Calculated properties

DFT (PBE) run on AsSbSeTe₂, isolated sheet finished: E_vac − E_CBM = 4.31 eV